rSCAN run on LaAlS3 (R-3c) (remark: doubtful: the cell and its end members may not have kept one structure) finished: mixing energy relative to La2S3 and Al2S3 in the R-3c structure = 28.30 meV atom⁻¹